Within SevenNet-0 (machine-learned potential), Zn2SnGeO6 (R3) is found to have a lowest optical phonon at the zone centre (negative if imaginary) of 106.3 cm⁻¹.